First-principles data

## Fe₃Ge (space group Fm-3m, cubic), substitutional Sb impurity at the Fe site (next to 8 Fe), on 1 of 24 sublattice sites
r²SCAN-L results
density of electronic states g(E) within roughly 0.4 eV on either side of the Fermi level: 0.896 states/eV per atom
spin polarization around the Fermi energy: -40.21 %
net spin magnetisation per cell: 48.17 μ_B
max. atomic spin moment ms: 2.638 μ_B

## Fe₃Co₄NiB₄ (space group Amm2, orthorhombic), substitutional Al impurity at the Co site (next to 4 B, 2 Co and 9 Fe), on 1 of 12 sublattice sites
r²SCAN results
density of electronic states g(E) within roughly 0.4 eV on either side of the Fermi level: 0.577 states/eV per atom
spin polarization around the Fermi energy: -53.89 %
net spin magnetisation per cell: 34.98 μ_B
max. atomic spin moment ms: 2.487 μ_B

## TaW2MoS8 (space group Cm), Se substituting for S (site 1 of 8), 1 in 32
rVV10 results
remark: doubtful: it relaxed to a cell whose proportions differ from the given one's by over 8%
density of electronic states g(E) within roughly 0.4 eV on either side of the Fermi level: 0.273 states/eV per atom

## V6RuCo (space group Pm-3), Ir substituting for Co, 1 in 4
HSE results
density of electronic states g(E) within roughly 0.4 eV on either side of the Fermi level: 0.507 states/eV per atom

## CaPdPtGe₂ (space group I-4m2, tetragonal), neutral Pt vacancy, supercell of 25 atoms
r²SCAN results
density of electronic states g(E) within roughly 0.4 eV on either side of the Fermi level: 0.472 states/eV per atom

## Hf₂SiAsTe₂, ultrathin sheet
r²SCAN results
remark: doubtful
density of electronic states g(E) within roughly 0.4 eV on either side of the Fermi level: 0.232 states/eV per atom

## AlB2-type ZrB₂ (space group P6/mmm, hexagonal), substitutional Na impurity at the Zr site, with 25% sodium
GGA-PBEsol results
density of electronic states g(E) within roughly 0.4 eV on either side of the Fermi level: 0.241 states/eV per atom

## AuNi₅Te₈ (space group I-4m2, tetragonal)
r²SCAN results
density of electronic states g(E) within roughly 0.4 eV on either side of the Fermi level: 0.597 states/eV per atom